Calculated properties

With DFT-r2SCAN, we obtain for CaTiPt (P4/nmm) a G-modulus of 29.4 GPa, a Young's modulus (Y) of 78.1 GPa, a transverse contraction ratio of 0.33, a D_calc of 6.91 g/cm3, a bulk modulus B of 73.8 GPa and a Ranganathan–Ostoja-Starzewski anisotropy index of 0.20.

With DFT-r2SCAN, we obtain for Ca₂SnO₄ (P4₂/ncm) an average Bader volume of Ca of 12.4 Å³, an average Bader volume of Sn of 9.4 Å³ and an average Bader volume of O of 15.2 Å³.

With DFT-HSE06, we obtain for Ni₃Fe₂V(PO₄)₆ (R3) a theoretical E_gap of 0.0 eV.

Calculations on CsTaI₆ (C2/c) with r2SCAN+rVV10 yield a Cs-site Vzz of -0.38 ×10²¹ V/m², a ηQ(Cs) of 0.55, a magnitude of e²qQ/h at the Cs site of 0.031 MHz, a highest zero-field quadrupole resonance frequency of the Cs nuclei of 0.006 MHz, a Ta-site Vzz of -1.73 ×10²¹ V/m² and a ηQ(Ta) of 0.86.

With DFT-HSE06, we obtain for CsAgP2O6 (P21/c) a theoretical smallest direct band-gap energy Eg,dir of 4.77 eV and a theoretical band gap including spin-orbit coupling of 4.72 eV.

Calculations on TaPd₄Cu₃ (I4/mmm) with DFT-r2SCAN yield a Drude plasma frequency of 3.73 eV, a root mean square (RMS) electron velocity on the Fermi surface of 4.03 ×10⁵ m/s, a ρλ of 15.3 ×10⁻¹⁶ Ω m², a ħω_p,min of 3.55 eV, a maximum plasma energy ħω_p of 3.81 eV and a ρ0λ along the best axis of 13.3 ×10⁻¹⁶ Ω m².

With DFT-r2SCAN, we obtain for SrPd4Pt (Cmmm) a Drude plasma frequency of 4.81 eV, a root mean square (RMS) electron velocity on the Fermi surface of 4.46 ×10⁵ m/s, a ρλ of 10.3 ×10⁻¹⁶ Ω m², a ħω_p,min of 4.03 eV, a maximum plasma energy ħω_p of 5.43 eV and a ρ0λ along the best axis of 7.56 ×10⁻¹⁶ Ω m².

Calculations on CrPO₄·H₂O (C2/c) with r2SCAN+U yield a mean atoms-in-molecules (AIM) charge on Cr of 1.97 e, a mean atoms-in-molecules (AIM) charge on H of 0.67 e, a mean atoms-in-molecules (AIM) charge on P of 3.89 e and a mean atoms-in-molecules (AIM) charge on O of -1.44 e.

Calculations on C20H22N2O10 (P-1) with r2SCAN+rVV10 yield a bulk-to-shear modulus ratio of 2.27, a compressional wave velocity of 4.13 km s⁻¹, a shear-wave speed cs of 2.18 km s⁻¹, a Debye sound velocity vD of 2.43 km s⁻¹, a Debye temperature (ΘD) of 355 K and an amorphous limit of the lattice thermal conductivity of 1.1 W m⁻¹ K⁻¹.

Calculations on C11H12ClN (P21) with r2SCAN+rVV10 yield an E_f of -0.1 eV/atom.

With r2SCAN+U, we obtain for Sr₅Ca₃Mn₆Fe₂O₂₄ (Pm) a magnetic moment of 0.3 μB per atom.

Calculations on BiCuF₆ (R-3) with DFT-HSE06 yield a theoretical smallest direct band-gap energy Eg,dir of 2.20 eV and a theoretical band gap including spin-orbit coupling of 2.14 eV.

Calculations on Hf₆ZnIn (P4/mmm) with DFT-r2SCAN yield a real relative permittivity (n² − k²) at 633 nm of -6.1 and a dielectric loss factor ε″ at 633 nm wavelength of 27.

With DFT-r2SCAN, we obtain for Ag₆Zn₅In (Cmmm) an average Bader volume of Ag of 18.1 Å³, an average Bader volume of Zn of 13.6 Å³ and an average Bader volume of In of 18.2 Å³.

With DFT-r2SCAN, we obtain for ScCu2Zn4 (I4/mmm) a volume-normalized absorption cross section of a small nanosphere in water (400–700 nm) of 16 μm²/μm³ and a volume-normalized absorption cross section of a small nanosphere in water (700–1350 nm) of 5.4 μm²/μm³.

Calculations on Rb₄CeAc₃S₈ (R-3m) with r2SCAN+rVV10 yield an in-plane (ab) electron effective mass of 11 mₑ.

With DFT-r2SCAN, we obtain for Hf₂TiRh₉ (P4/mmm) a width of the hyperbolic frequency range of 0.00 eV and an average imaginary part of the interband relative permittivity (800–2500 nm) of 43.

Calculations on MgPd₈Sb₂ (Immm) with DFT-r2SCAN (remark: metallic, and in good metals electrons carry most of the heat) yield a bulk-to-shear modulus ratio of 3.12, a compressional wave velocity of 4.48 km s⁻¹, a shear-wave speed cs of 2.12 km s⁻¹, a Debye sound velocity vD of 2.39 km s⁻¹, a Debye temperature (ΘD) of 279 K and an amorphous limit of the lattice thermal conductivity of 0.75 W m⁻¹ K⁻¹.

With DFT-r2SCAN, we obtain for MnRu₂Ir₅ (I4/mmm) a maximum ρλ over the transport axes of 13.7 ×10⁻¹⁶ Ω m² and a current spin polarization of 23 %.

With r2SCAN+U, we obtain for MgVF₄ (Cmmm) an elastic constant C44 of 30.6 GPa, an elastic constant C55 of 56.9 GPa and an elastic constant C66 of 13.8 GPa.

With DFT-HSE06, we obtain for AgAs2 (P21/c) a theoretical E_gap of 0.9 eV.

With DFT-r2SCAN, we obtain for Ti₁₀Si₃As₃ (P-62m) a real relative permittivity (n² − k²) at 633 nm of 1.5 and a dielectric loss factor ε″ at 633 nm wavelength of 18.

Calculations on MnPd₃Te₈ (C2/m) with r2SCAN+rVV10 yield a mean atoms-in-molecules (AIM) charge on Mn of 0.83 e, a mean atoms-in-molecules (AIM) charge on Pd of -0.15 e and a mean atoms-in-molecules (AIM) charge on Te of -0.05 e.

With r2SCAN+U, we obtain for MgTiV(PO₄)₃ (Cc) a bulk elastic modulus of 138 GPa.